Calculated properties

DFT-PBEsol run on Co4MgNiSi2 (P4/mmm, tetragonal) finished: energy of formation = -0.35 eV/atom
DFT (r2SCAN) run on GeSc2 (Cmcm, orthorhombic) finished: energy of formation = -0.76 eV/atom
DFT (r2SCAN) run on GeN3Ta (R-3, rhombohedral) finished: energy of formation = -0.49 eV/atom
DFT (r2SCAN) run on chromium ditelluride (Pa-3, cubic) finished: energy of formation = -0.32 eV/atom
r2SCAN+rVV10 run on InTeZn (P-3m1, trigonal) finished: energy of formation = -0.03 eV/atom
DFT (r2SCAN) run on Be3SiB2 (Pnma) finished: energy of formation = -0.03 eV/atom
r2SCAN+rVV10 run on HgBe3O4 (I-42m) finished: energy of formation = -2.08 eV/atom
DFT (r2SCAN) run on CuNiV2 (P21/m, monoclinic) finished: energy of formation = -0.10 eV/atom
DFT (r2SCAN) run on Be2N6Si3Zn (C2, monoclinic) finished: energy of formation = -1.19 eV/atom
r2SCAN+rVV10 run on BiSb2Se5 (Pbam, orthorhombic), spin-restricted finished: energy of formation = -0.30 eV/atom
r2SCAN+rVV10 run on NiSe5Y2Zn (C2/m, monoclinic) finished: energy of formation = -1.37 eV/atom
r2SCAN+rVV10 run on As3Cr3La (P21/m, monoclinic) finished: energy of formation = -0.58 eV/atom
r2SCAN+U run on manganese cobaltite (P4122, tetragonal) finished: energy of formation = -1.58 eV/atom
DFT (r2SCAN) run on CsPO3 (P21/c) finished: energy of formation = -2.44 eV/atom; vs experiment: CsPO3 (phase not stated): formation enthalpy -296.7 kcal/mol (298 K)
r2SCAN+U run on CrFeGa6O12 (C2/c, monoclinic) finished: energy of formation = -2.10 eV/atom
r2SCAN+rVV10 run on Se6V5 (P-31m, trigonal) finished: energy of formation = -1.05 eV/atom
optB86b-vdW run on Ag3RuS8 (P21/c, monoclinic) finished: energy of formation = -0.19 eV/atom
r2SCAN+rVV10 run on SnSb3Te (R-3m) finished: energy of formation = -0.10 eV/atom
DFT (r2SCAN) run on La2NbAg (P4/nmm) finished: energy of formation = 0.01 eV/atom
DFT (r2SCAN) run on Hf3N5Sc (P-1, triclinic) finished: energy of formation = -1.95 eV/atom
r2SCAN+rVV10 run on GaNbS5W (P3, trigonal) finished: energy of formation = -0.94 eV/atom
DFT (r2SCAN) run on OScSr (P4/nmm, tetragonal) finished: energy of formation = -1.94 eV/atom
r2SCAN+U run on In2NiO5 (P42/mbc, tetragonal) finished: energy of formation = -1.44 eV/atom
DFT (r2SCAN) run on CuO5Sm2Y (P-6m2, hexagonal) finished: energy of formation = -3.18 eV/atom
DFT (r2SCAN) run on CaO5Sc3 (Cmcm, orthorhombic) finished: energy of formation = -3.57 eV/atom
hybrid DFT (HSE06) run on O4Ra2Ti (P21/c, monoclinic) finished: energy of formation = -3.01 eV/atom
DFT (r2SCAN) run on BeCMn6Nb6Si4 (P-62m, hexagonal) finished: energy of formation = -0.44 eV/atom
r2SCAN+rVV10 run on Bi2Ca2ClO12P3 (P1, triclinic) finished: energy of formation = -2.49 eV/atom
DFT (r2SCAN) run on C3Nb2Ta (P63/mmc, hexagonal) finished: energy of formation = -0.64 eV/atom
r2SCAN+U run on CoO4Ru (I41md, tetragonal) finished: energy of formation = -1.15 eV/atom
r2SCAN+U run on MoO6Re (P4/nmm, tetragonal) finished: energy of formation = -1.87 eV/atom
r2SCAN+U run on manganese orthosilicate (R-3, rhombohedral) finished: energy of formation = -2.52 eV/atom; vs experiment: Mn2SiO4 (orthorhombic, Pnma): formation enthalpy -2.5628 eV/atom (298 K)